Simulation summary

Crystal	Symmetry	Case	Functional	Remark	Result
cubic SrTiO3	Pm-3m	-	PET-OMat-S (machine-learned potential)	-	lowest optical-branch frequency at the BZ center (negative for an imaginary mode) -129.0 cm-1
KBiNb2O6	Amm2	-	SevenNet-l3i5 (machine-learned potential)	-	lowest optical-branch frequency at the BZ center (negative for an imaginary mode) -26.40 cm-1
Ge3Si	C2/m	-0.8% biaxial strain in the (100) plane	GGA-PBEsol	-	lowest optical-branch frequency at the BZ center (negative for an imaginary mode) 77.03 cm-1
Li2FeCuO4	I-4m2	-	PET-OMat-S (machine-learned potential)	-	lowest optical-branch frequency at the BZ center (negative for an imaginary mode) 179.0 cm-1
TaW6	Fmmm	-	GFN1-xTB (tight binding)	-	lowest optical-branch frequency at the BZ center (negative for an imaginary mode) 46.21 cm-1
WS2	P63/mmc	-	DFT-LDA	-	lowest optical-branch frequency at the BZ center (negative for an imaginary mode) 28.52 cm-1
GaAlAsSb	P3m1	-2% biaxial strain in the (0001) plane	GGA-PBEsol	-	lowest optical-branch frequency at the BZ center (negative for an imaginary mode) 47.29 cm-1
YCl3	-	freestanding sheet	PET-OMAD-S (machine-learned potential)	-	lowest optical-branch frequency at the BZ center (negative for an imaginary mode) 49.43 cm-1
InAlSb2	P3m1	-	GGA-PBEsol	-	lowest optical-branch frequency at the BZ center (negative for an imaginary mode) 34.24 cm-1
YAl3O6	R3	-	MACE-MPA-0 (machine-learned potential)	-	lowest optical-branch frequency at the BZ center (negative for an imaginary mode) 160.3 cm-1
BiSbS3	-	freestanding sheet	GGA-PBEsol	-	lowest optical-branch frequency at the BZ center (negative for an imaginary mode) 48.40 cm-1
rutile-type ZrO2	-	-	rigid-ion Morse (force field)	-	lowest optical-branch frequency at the BZ center (negative for an imaginary mode) 145.4 cm-1
Nb2FePt3	R-3m	-	MACE-MPA-0 (machine-learned potential)	not the ground state	lowest optical-branch frequency at the BZ center (negative for an imaginary mode) -51.48 cm-1
TiTa	Cmmm	-0.8% uniaxial strain along [100]	PET-OMAD-S (machine-learned potential)	-	lowest optical-branch frequency at the BZ center (negative for an imaginary mode) 11.13 cm-1
Mg2GeSiN4	I-4	at 2.5 GPa	GGA-PBEsol	-	lowest optical-branch frequency at the BZ center (negative for an imaginary mode) 267.9 cm-1; average ε∞ 4.734; isotropically averaged refractive index n(λ → ∞) 2.176; Δn (ne − no) 0.085
CaTe	P6_3/mmc	-	GGA-PBEsol	-	lowest optical-branch frequency at the BZ center (negative for an imaginary mode) 55.11 cm-1; average ε∞ 5.118; isotropically averaged refractive index n(λ → ∞) 2.262; Δn (ne − no) 0.276
TiMoC	P3m1	-	PET-OMat-S (machine-learned potential)	-	lowest optical-branch frequency at the BZ center (negative for an imaginary mode) 194.0 cm-1
TiTaRuCu	F-43m	at 2 GPa	GGA-PBE	-	lowest optical-branch frequency at the BZ center (negative for an imaginary mode) 122.6 cm-1
NbMnB2	Amm2	-	PET-OMat-S (machine-learned potential)	-	lowest optical-branch frequency at the BZ center (negative for an imaginary mode) 228.2 cm-1
RhAg2Cu2Al5	Cm	-	SevenNet-l3i5 (machine-learned potential)	-	lowest optical-branch frequency at the BZ center (negative for an imaginary mode) 65.95 cm-1
BaSrHfTiO6	Pmm2	-	DFT-LDA	-	lowest optical-branch frequency at the BZ center (negative for an imaginary mode) 70.94 cm-1; average ε∞ 5.175; isotropically averaged refractive index n(λ → ∞) 2.275
NaVO2S	P4/mmm	-	PET-OMat-S (machine-learned potential)	-	lowest optical-branch frequency at the BZ center (negative for an imaginary mode) -396.0 cm-1
YSc2GaN4	R3m	-	PET-MAD-S 1.6 (machine-learned potential)	-	lowest optical-branch frequency at the BZ center (negative for an imaginary mode) 88.59 cm-1
K2NiF4-type Ba2ZrS4	-	-	PET-OMAD-S (machine-learned potential)	-	lowest optical-branch frequency at the BZ center (negative for an imaginary mode) 48.44 cm-1
sphalerite-type CdTe	-	+0.75% biaxial strain in the (001) plane	PET-OMAD-S (machine-learned potential)	-	lowest optical-branch frequency at the BZ center (negative for an imaginary mode) 141.4 cm-1
YInAl2O6	R32	-	GGA-PBEsol	-	lowest optical-branch frequency at the BZ center (negative for an imaginary mode) -99.03 cm-1; average ε∞ 4.478
1T-HfSe2	-	-	PET-OMAD-S+D3(BJ) (machine-learned potential)	-	lowest optical-branch frequency at the BZ center (negative for an imaginary mode) 105.6 cm-1
L10 CoNi	-	-	GGA-PBEsol	-	lowest optical-branch frequency at the BZ center (negative for an imaginary mode) 204.1 cm-1
GeSi2	P-3m1	+1.2% biaxial strain in the (0001) plane	MACE-MPA-0 (machine-learned potential)	-	lowest optical-branch frequency at the BZ center (negative for an imaginary mode) 79.38 cm-1
Ag2CO3	C2/m	on the lattice of Na2CO3	GGA-PBEsol	-	lowest optical-branch frequency at the BZ center (negative for an imaginary mode) -193.9 cm-1
Al4B4N4As3P	P-6m2	+3% biaxial strain in the (0001) plane	r²SCAN+D3(BJ)-ATM	-	lowest optical-branch frequency at the BZ center (negative for an imaginary mode) -32.02 cm-1
ScNbN2Cl2	P-6m2	-	MACE-MPA-0 (machine-learned potential)	-	lowest optical-branch frequency at the BZ center (negative for an imaginary mode) 24.62 cm-1